First-principles data

With r²SCAN, we obtain for orthorhombic Fe₂Mg₂Sc₅ (Cmce) a mean spins by Hirshfeld partitioning (Fe) of 1.93 μB.